Calculated properties

1. cubic O3Y2 (Ia-3), Al–N defect pair (AlY–NO), charge -1, on the Y site with 6 O at 2.25 to 2.33 Å, atom: N with 1 Al at 1.91 Å and 3 Y at 2.32 to 2.38 Å, part of the defect: r2SCAN meta-GGA net Bader charge on N in the ground state -2.07 e